Simulation summary

crystal; symmetry; case; theory; mean distance to the nearest neighbour [Å]; distance between the film's outermost nuclei [Å]; shortest distance between two atoms [Å]
CNTi₂; P4/mmm; (110) surface plane, 8.6 Å film; DFT (PBE); 2.079; 6.573; 1.993